DFT results

When In4HgP4S [#160] is calculated with PET-OMat-S (machine-learned potential), the shear modulus (VRH average) is 27.99 GPa, the Young's modulus (Voigt–Reuss–Hill average) is 72.02 GPa, the C11 is 98.20 GPa, the C12 is 35.84 GPa, the C13 is 31.92 GPa and the C33 is 110.3 GPa.
When MgCdHg2Se4 [P4mm] is calculated with PET-MAD-S 1.6 (machine-learned potential), the shear modulus (VRH average) is 26.46 GPa, the Young's modulus (Voigt–Reuss–Hill average) is 69.14 GPa, the C11 is 111.6 GPa, the C12 is 50.68 GPa, the C13 is 39.08 GPa and the C33 is 72.08 GPa.